clean (111) facet of bixbyite-structured In$_2$O$_3$, Cl atom (bonded to 2 In of the surface) of reacted SiH2Cl2 (split into ClH2Si (on O) and Cl (on In)), areal coverage of 0.56 per square nanometer | r²SCAN+rVV10 (remark: other products may be lower) | shortest bond length Cl-In (to the surface) 2.67 Å | longest bond length Cl-In (to the surface) 2.71 Å | height above the adsorbate-free surface's top heavy atom 0.9 Å